First-principles data

We ran r2SCAN meta-GGA on non-crystalline Mo₅₈N₃₃Ti₉ (remark: a learned potential made the glass; some cells are partly ordered; not converged) and found that its absolute Seebeck coefficient at 300 K is -2.3 μV/K. We ran r2SCAN meta-GGA on amorphous Zr50Cu50 (remark: a learned potential made the glass; not converged) and found that its absolute Seebeck coefficient at 300 K is 3.8 μV/K. We ran r2SCAN meta-GGA on non-crystalline Zr₆₇N₃₃ (remark: a learned potential made the glass; some cells are partly ordered; not converged) and found that its absolute Seebeck coefficient at 300 K is 0.6 μV/K. When a-Zr₃₉Cu₃₃Ti₂₈ is calculated with r2SCAN meta-GGA (remark: a learned potential made the glass; some cells are partly ordered; not converged), the absolute Seebeck coefficient at 300 K is 1.7 μV/K.